DFT results

According to r2SCAN, the (11-1) surface of CaReO4 [P21/c] has an ionisation energy of 4.64 eV.

At the r²SCAN+rVV10 level, the (110) cubic Sr$_3$BSbN$_2$ surface [Pm$\bar{3}$m, no. 221] shows an ionisation energy of 2.57 eV.

At the r²SCAN+rVV10 level, the (100) tetragonal Bi$_2$InBa$_2$F surface [P4$_2$/mcm, no. 132] shows an ionisation energy of 3.64 eV.

At the r2SCAN level, the (001) orthorhombic SiP$_2$ surface [Pnma, no. 62] shows an ionisation energy of 5.92 eV.

At the r²SCAN+rVV10 level, the (001) monoclinic AuBiSe$_2$ surface [P2/m, no. 10] shows an ionisation energy of 5.82 eV.

At the r²SCAN+U+rVV10 level, the (001) tetragonal SrO$_2$ surface [I4/mmm, no. 139] shows an ionisation energy of 5.11 eV.

According to r2SCAN, the (10$\bar{1}$0) hexagonal Ga$_{12}$BaO$_{19}$ surface [P6$_3$mc, no. 186] has an ionisation energy of 4.89 eV.

At the r2SCAN level, the (110) monoclinic PdZn$_4$O$_6$ surface [C2/m, no. 12] shows an ionisation energy of 5.99 eV.